At the transition-state theory on r2SCAN+rVV10 level, the reaction O-H* + Mo(NMe2)4 → O-Mo(NMe2)3* + HNMe2 (Mo(NMe2)4 = tetrakis(dimethylamido)molybdenum) on wurtzite CoO(0001) with 5.7 bridging OH per nm² (a model of native cobalt oxide) (1.40 nm² cell, gas at 10 Pa) (remark: this method missed its lab check on sticking probabilities; a spin crossing wasn't calculated; an electron probably moves on adsorption; includes a rearrangement of the surface) shows a log10 of the site-normalized net reaction rate in s⁻¹ at 150 °C, with competing channels neglected of 4.2, a log10 of the site-normalized net reaction rate in s⁻¹ at 250 °C, with competing channels neglected of 4.1, a log10 of the site-normalized net reaction rate in s⁻¹ at 350 °C, with competing channels neglected of 4.1 and a log10 of the site-normalized net reaction rate in s⁻¹ at 450 °C, with competing channels neglected of 4.1.